DFT results

Within HSE06, C₆H₉ClN₂O₆S (P2₁, #4) is found to have a theoretical minimum vertical gap between the valence and conduction bands of 5.17 eV and a theoretical E_g^SOC of 5.08 eV.

Rb₂CaHfTe₄ (P2/m, #10) was studied in r2SCAN+rVV10 shifted to the HSE06 gap, where its long-wavelength limit of the optical refractive index n_∞ equals 2.64, its electronic dielectric constant equals 6.97, its real part of the complex refractive index at 589 nm equals 3.09, its birefringence Δn at long wavelengths equals 0.328, its birefringence value (Δn) at λ = 589 nm equals 0.526 and its photon energy at which the direct absorption coefficient reaches 1 μm⁻¹ equals 1.10 eV.

C₁₀H₈N₁₄Zn (P1̄, #2) was studied in r2SCAN+rVV10, where its minimum C–H interatomic distance equals 1.08 Å, its shortest N–N bond length equals 1.13 Å, its minimum C–N interatomic distance equals 1.34 Å, its shortest C–C bond length equals 1.38 Å and its minimum Zn–N interatomic distance equals 2.11 Å.

La₂MnSb₄ (P4̄m2, #115) was studied in r2SCAN+rVV10, where its PDOS(E_F) of lanthanum 5d orbitals per eV per atom of La equals 0.22, its PDOS(E_F) of lanthanum 4f orbitals per eV per atom of La equals 0.087, its PDOS(E_F) of manganese 3d orbitals per eV per atom of Mn equals 0.14, its PDOS(E_F) of antimony 5s orbitals per eV per atom of Sb equals 0.028 and its PDOS(E_F) of antimony 5p orbitals per eV per atom of Sb equals 0.33.

Within r²SCAN, NaYAs₂O₇ (C2, #5) is found to have an E(VB) − E(VB−1) of 0.11 eV.

Zn₃CrN₄ (Pmn2₁, #31) was studied in HSE06, where its theoretical minimum vertical gap between the valence and conduction bands equals 2.56 eV and its theoretical E_g^SOC equals 2.12 eV.

Within r²SCAN, Sr3TeO4I2 (Amm2) is found to have a minimum Te–O interatomic distance of 2.00 Å, a minimum Sr–O interatomic distance of 2.44 Å and a minimum Sr–I interatomic distance of 3.50 Å.

La₂RhAg (P2₁/m, #11) was studied in r²SCAN, where its CIELAB lightness L* equals 77, its a* coordinate in CIELAB color space equals -1, its CIE b* equals -1 and its chroma (C*_ab) equals 1.

MgAg₆Sn₂ (P4₂/mnm, #136) was studied in r²SCAN, where its unscreened plasma energy of the conduction electrons equals 5.60 eV, its smallest eigenvalue of the unscreened plasma frequency tensor equals 5.51 eV, its lowest plasmon excitation energy equals 9.43 eV, its LSPR quality factor −ε′/ε″ (λ = 633 nm) equals 0.78, its solar absorptance at zero transmittance equals 27 % and its VLT (10 nm film) equals 23 %.

Within r²SCAN, Sr₄Bi₆O₁₉ (I23, #197) is found to have a stiffness matrix element C11 of 134 GPa, a stiffness matrix element C12 of 14.6 GPa and a stiffness matrix element C44 of 19.2 GPa.

Hf₂GeSb (R3m, #160) was studied in r²SCAN, where its interband ε_2 at 3 eV equals 18 and its interband ε_2 at 5 eV equals 10.

Within r²SCAN, Ba₂PdAuAl₄ (Amm2, #38) is found to have a ρ × λ (worst axis) of 28.6 ×10⁻¹⁶ Ω m².